At the r2SCAN meta-GGA level, Ca4AgAuO6 [C2/m] (2 + 2 superlattice) shows a formation energy from the elements of -2.20 eV atom⁻¹.
At the rMS-RPBEl level, Pt6SnPb [R-3m] (2 + 2 superlattice) (remark: doubtful: it includes the strain energy of another functional's geometry) shows a formation energy from the elements of -0.22 eV atom⁻¹.
At the r2SCAN meta-GGA level, LaCuInGa2 [Imm2, orthorhombic] shows a formation energy from the elements of -0.56 eV atom⁻¹.
At the HSE06 hybrid DFT level, Na2SrCaSb2 [P-4m2] (1 + 1 superlattice) shows a formation energy from the elements of -0.88 eV atom⁻¹.
According to r2SCAN meta-GGA, SrRhO [P4_2/mmc, tetragonal] has a formation energy from the elements of -1.39 eV atom⁻¹.
At the r²SCAN+rVV10 level, In2As2TeSSe4 [P3m1, trigonal] (1 + 1 superlattice) shows a formation energy from the elements of -0.33 eV atom⁻¹.
According to DFT (PBEsol), TaNbNi3 [P2_1/m, monoclinic] (2 + 2 superlattice) has a formation energy from the elements of -0.26 eV atom⁻¹.
At the r2SCAN meta-GGA level, orthorhombic ruthenium diboride shows a formation energy from the elements of -0.31 eV atom⁻¹.
According to MACE-MPA-0 (machine-learned potential), Bi2TaNbO8 [P2, monoclinic] (1 + 1 superlattice) has a formation energy from the elements of -2.32 eV atom⁻¹.
At the WC level, CsTlPdSe2 [Imm2] (remark: doubtful: it includes the strain energy of another functional's geometry) shows a formation energy from the elements of -0.59 eV atom⁻¹.
According to r2SCAN meta-GGA, AgLaPdPtAl2 [P2/m, monoclinic] (1 + 1 superlattice) has a formation energy from the elements of -0.83 eV atom⁻¹.
According to PET-MAD-S 1.6 (machine-learned potential), trititanium aluminide [P6_3/mmc, hexagonal] has a formation energy from the elements of -0.32 eV atom⁻¹. When it is measured, the formation enthalpy is -101.2 kJ/mol (from fcc Al and alpha-Ti).
According to DFT (PBEsol), SrMg2AsP [Cmmm, orthorhombic] (1 + 1 superlattice) has a formation energy from the elements of -0.84 eV atom⁻¹.
According to DFT (PBEsol), La2PdPtGa2N2 [P-4m2] (1 + 1 superlattice) has a formation energy from the elements of -1.04 eV atom⁻¹.
At the LAK level, TiAu2 [P6/mmm, hexagonal] (remark: doubtful: it includes the strain energy of another functional's geometry) shows a formation energy from the elements of -0.15 eV atom⁻¹.
According to DFT-LDA, Hf4Ga2BC [R3m, rhombohedral] (1 + 1 superlattice) (remark: doubtful: it includes the strain energy of another functional's geometry) has a formation energy from the elements of -0.58 eV atom⁻¹.